{"formula": "α-cristobalite SiO2(101) surface with 4.9 single silanols/nm²", "case": "etch step (*O)3SiH + HCl(g) → (*O)2SiHCl + *OH (HCl breaking the Si-O back bond), 1.63 nm² cell", "xc": "r2SCAN+rVV10", "remark": "not checked against measurements", "pre-reaction adsorption energy (negative = favorable) [eV]": -0.49, "relative energy of the product (separated reactants = 0) [eV]": 0.61, "E(product) − E(separated reactants) at the best site found [eV]": 0.02}
{"formula": "low-density non-crystalline InGaZnO4 (mass density 5.24 g/cm³)", "case": "Zn atom (bonded to 4 O at 1.91 to 2.22 Å), defect-free, quenched sample 6", "xc": "r2SCAN with semicore states", "remark": "such values missed their lab check; a learned potential made the glass", "zinc-67 quadrupolar coupling C_Q [MHz]": 27.4}
{"formula": "free-standing (112) slab of tetragonal (P42/nmc) HfO2 with 8 cation layers", "case": "indexed on a 3.6 × 3.6 × 5.2 Å cell, bare", "xc": "LDA on r2SCAN+rVV10 geometries", "remark": "not checked against measurements", "E_rel of the parent crystal (reference: bulk monoclinic P21/c) [meV per cation]": 114.6}
{"formula": "Si(111), with one H on each top Si atom", "case": "etch step (*Si)GeH(OH)2 + HF(g) → *SiH + GeHF(OH)2(g) (HF breaking the last Ge-Si back bond), 1.15 nm² cell", "xc": "ωB97M-V//r2SCAN+rVV10 with a CCSD(T) cluster correction", "remark": "r2SCAN+rVV10 missed its lab check on barriers", "forward activation barrier starting from the adsorbed reactant [eV]": 2.22, "transition state energy with respect to the separated reactants [eV]": 1.76, "reverse barrier height referenced to the adsorbed products [eV]": 2.23}